First-principles data

Q: What does PBEsol give for a La3IrNi2Sn3(10-10) slab [P-62m] (6.4 Å slab)?
A: The vacuum work function is 2.65 eV.

Q: What does r²SCAN give for a BaRuP(100) slab [P4/nmm] (8.1 Å slab)?
A: The vacuum work function is 2.95 eV.

Task: estimate the r2SCAN+D3(BJ) result for an YSc2Pd3(110) slab [P4/mmm] (7.1 Å slab).
Answer: vacuum work function 3.47 eV

Q: What does HISS give for a Rh3Pd(110) slab [P4/mmm] (3.8 Å slab)?
A: The vacuum work function is 5.01 eV.